First-principles data

| compound | space group | system | method | remark | result |
|---|---|---|---|---|---|
| PbGe7 | P3m1 | - | DFT (r2SCAN) | - | density of states within about 0.4 eV of the Fermi level 0.111 states/eV per atom |
| Al3Cu2Ru | Pmma | lead-on-aluminum substitution (next to 6 Al, 4 Cu and 4 Ru), 1-in-12 replacement | DFT (r2SCAN) | - | density of states within about 0.4 eV of the Fermi level 0.325 states/eV per atom |
| GeIn2Te4 | - | chlorine-on-tellurium substitution (6-fold site) in a sheet, doped with 25% chlorine | DFT (PBEsol) | - | density of states within about 0.4 eV of the Fermi level 0.406 states/eV per atom |
| SnHfS2Te2 | - | 2D slab | DFT (PBEsol) | - | density of states within about 0.4 eV of the Fermi level 0.225 states/eV per atom |
| L21 SnCo2V | - | tantalum-on-vanadium substitution, 1-in-8 replacement | DFT (PBE) | doubtful | density of states within about 0.4 eV of the Fermi level 0.877 states/eV per atom; spin polarisation near the Fermi level 43.65 % |
| MoWB4 | R3m | selenium-on-boron substitution (site 2 of 4), 1-in-16 replacement | DFT-LDA | - | density of states within about 0.4 eV of the Fermi level 0.255 states/eV per atom |
| Al2Na2SiGe | P4mm | neutral sodium on the germanium site, cell size N_atoms = 24 | DFT (PBE) | - | density of states within about 0.4 eV of the Fermi level 0.245 states/eV per atom |
| PtTiS2Se2 | P-3m1 | scandium-on-titanium substitution, 1-in-4 replacement | DFT (PBE) | - | density of states within about 0.4 eV of the Fermi level 0.235 states/eV per atom |
| IrMo3 | P42/mmc | with -1.2% equibiaxial strain applied parallel to (001) | RPBE | - | density of states within about 0.4 eV of the Fermi level 1.054 states/eV per atom |
| HfMgB4 | Pmmm | - | TPSS | - | density of states within about 0.4 eV of the Fermi level 0.215 states/eV per atom |
| In2GaSn3 | I-4m2 | - | DFT (r2SCAN) | - | density of states within about 0.4 eV of the Fermi level 0.526 states/eV per atom |
| Al3GaTiZr3 | Pm | - | DFT (r2SCAN) | - | density of states within about 0.4 eV of the Fermi level 0.676 states/eV per atom; energy of mixing from Ti4GaAl3 and Zr4GaAl3 in the Pmmm structure 19.39 meV/atom |